Calculated properties

* GaAs:P (F-43m, [P] = 1.4×10²¹ cm⁻³, 6.25% of the As sublattice), neutral dopants in a periodic supercell, undoped r2SCAN lattice parameters, without SOC: TASK on r2SCAN geometries (remark: not checked against measurements) conduction band velocity normalized to the undoped band's at the level one electron per dopant would reach (corrected for the dopant array's band folding) 0.99, spectral weight retained by the unfolded CB at the energy that one electron per dopant would fill it to 99 %, P character of the conduction band at the Fermi level corresponding to one electron per dopant 3.3 %, projection of the pristine host conduction band onto the atom the dopant replaces, at the Fermi energy assuming one electron per dopant 2.4 %
* amorphous indium zinc oxide with an atomic In:Zn ratio of 1:1, O atom (neighbours Zn at 1.99 Å (which has 4 O), Zn at 2.05 Å (4 O), Zn at 2.06 Å (4 O), In at 2.26 Å (5 O)), sample 6, generated by quenching, no defect introduced, smeared by 1 eV, energy axis anchored to the peak position measured for ZnO: r2SCAN with half a core hole (remark: such values missed their lab check; a learned potential made the glass) E_onset (O K-edge, σ = 0.25 Mb) 531.34 eV, centre of gravity of the oxygen K-edge X-ray absorption spectrum over 528–548 eV 538.47 eV, O K-edge NEXAFS peak position (1st of 3) 533.7 eV, photon energy of O K-edge absorption peak 2 of 3 535.2 eV, O K-edge XANES peak position (peak 3 of 3) 541.5 eV
* 4H-SiC in P63mc, interstitial Au, 4H polytype, charge +2, spin 1/2, about Cs symmetry, nucleus: C with 3 Si at 1.82 to 1.83 Å and 1 Au at 2.04 Å, 3.63 Å from the atom with the most spin: r2SCAN on HSE06 geometries (remark: in a test radical the isotropic part was over 25% off the all-electron value) ¹³C isotropic hyperfine parameter a_iso 9.12 MHz, axial component b of the carbon-13 hyperfine tensor (A∥ = a + 2b) 9.72 MHz
* cubic ordered Ga0.875Al0.125As in F-43m, No. 216, Cu(i), ordered alloy: r2SCAN meta-GGA (remark: the guest may have taken a host atom's site) Cu–As nearest-neighbour bond length for charge -1 2.29 Å
* gaseous VCpF, name: (cyclopentadienyl)fluorovanadium: r2SCAN-D4//ωB97X-D3(BJ) (remark: not checked against measurements; a ground state's spin is unsure; the ion is at best metastable) first VDE of the corresponding monoanion 0.47 eV
* aminated monoclinic HfO2(001), with 3.8 bridging NH2 and 3.8 bridging OH per nm², recoil ejection of Hf from the surface, kick along the outward normal to the Hf atom, which has 5 Hf-O and 1 Hf-N bonds to the surface and lies 2.15 Å below the highest atom, 1.06 nm² cell at 0 K, one trajectory after a recoil of 12.29 eV, the departing fragment being the kicked atoms with any ligands that hung on them, less any that have broken away: r2SCAN molecular dynamics (remark: may be off, as the trajectory didn't conserve energy well) height gained by the departing fragment at t = 14.8 fs 0.52 Å, height gained by the departing fragment at t = 31.3 fs 1.01 Å, height gained by the departing fragment at t = 50.8 fs 1.50 Å, height gained by the departing fragment at t = 76.3 fs 2.02 Å, height gained by the departing fragment at t = 109.3 fs 2.51 Å, height gained by the departing fragment at t = 154.3 fs 3.02 Å
* non-crystalline In–Ga–Zn oxide with [In]:[Ga]:[Zn] = 2:1:3, Ga atom (neighbours O at 1.87, 1.93, 1.95, 1.96 and 1.98 Å; nearest metal Zn at 2.87 Å), no defects, quench #3: r2SCAN meta-GGA (remark: not checked against measurements; a learned potential made the glass) Ga 1s binding energy shift in the initial-state approximation, relative to the Ga mean in the pristine film -0.17 eV
* tmm adsorbed on Al/Cu-terminated η2-CuAl(001) (axes b < c < a), tmm: trimethylenemethane: rev-vdW-DF2 (remark: this method missed its lab check) energy of formation from CH4(g) and H2(g) 2.29 eV
* α-quartz SiO2 in P3221, No. 154, (Zr(Si) + Na(i)) complex, charge 0, spin 1/2, about C1 symmetry, nucleus: Na with 6 O at 2.14 to 2.47 Å, part of the defect, 3.16 Å from the atom with the most spin: HSE06 hybrid DFT (remark: this charge is never the stable one) site spin magnetisation (Voronoi-cell integration) 0.004 electrons, s-orbital spin population in the atom's PAW sphere 0.001 electrons
* wurtzite AlN in P63mc, Mn on Al's site, charge +1, spin 3/2, about Cs symmetry, nucleus: Al with 4 N at 1.87 to 1.94 Å, 3.11 Å from the atom with the most spin, mean of 2 alike: PBEsol on HSE06 geometries (remark: the isotropic part lacks core polarization) ²⁷Al isotropic hyperfine coupling constant 7.03 MHz, ²⁷Al anisotropic hyperfine constant b (A∥ = a + 2b) 1.01 MHz
* SiMe3Cl adsorbed on Si(111), with one OH on each top Si atom, adsorbed without dissociation, 0.87/nm²: r2SCAN+rVV10 (remark: not checked against measurements; an idealized termination) E_ads (negative for stable adsorption) -0.42 eV
* cubic intermetallic Al3Sc in Pm-3m, No. 221, silicon on a scandium site at an antiphase domain boundary lying on (111), shift vector (1/2)[1-10], taking its bulk site as zero: r2SCAN (VASP) (remark: not checked against measurements; the reference site may not be converged) site energy at 1.2 Å from the fault center with 11 Al and 1 Sc neighbors -1.030 eV, site energy ΔE for 12-fold Al coordination, 3.5 Å from the central plane of the planar defect -0.273 eV, site energy ΔE for 12-fold Al coordination, 5.9 Å from the central plane of the planar defect -0.078 eV, site energy ΔE for 12-fold Al coordination, 8.3 Å from the central plane of the planar defect -0.093 eV
* the reaction NiCp(NO)(g) + 11 O3(g) → Ni(s) + 5 CO2(g) + 3/2 H2(g) + NO(g) + 11 O2(g) + H2O(g): CCSD(T) with measured sublimation enthalpies enthalpy change of the reaction at 298 K -40.48 eV
* F out-diffusion at Si-terminated Mo3Si(110), least tightly bound of 7 adsorbed F per cell (10.3 per nm²), returning to its most stable surface site from its most stable site up to 2.15 Å below, with the others kept on the surface: RPBE + harmonic transition-state theory on rescaled rev-vdW-DF2 geometries and vibrations (remark: not checked against measurements; the saddle leads to a state with another adatom moved) log₁₀ rate constant (s⁻¹) at 200 °C 10.6, log₁₀ rate constant (s⁻¹) at 300 °C 11.1, log₁₀ rate constant (s⁻¹) at 400 °C 11.4
* niobium-doped rutile GeO2 (P42/mnm), 6.25% Ge-site substitution, 2.2×10²¹ cm⁻³, neutral dopants in a periodic supercell, undoped r2SCAN lattice parameters, without SOC: r2SCAN meta-GGA (remark: not checked against measurements) M_tot per dopant 1 μB, Nb local moment 0.76 μB, magnetic moment on the nearest neighbors of Nb -0.05 μB
* h-BN in P63/mmc, C on B's site next to Mg on B's site, at the measured lattice, charge +1, spin 1/2, about C1 symmetry: HSE06 hybrid DFT total spin-up minus spin-down population of the B atoms 0.02 electrons, total spin-up minus spin-down population of the C atoms 0.00 electrons, total spin-up minus spin-down population of the Mg atoms 0.00 electrons, total spin-up minus spin-down population of the N atoms 0.98 electrons